DFT results

Crystal  Space group  Case  Functional  Position of the highest filled 4f level by r2SCAN+U [eV]  Position of the lowest empty 4f level by r2SCAN+U [eV]
PbFCl-type EuOCl  P4/nmm  U: 5, valence: 3  r2SCAN+U, with Eu³⁺ and U = 5 eV  -4.0  1.8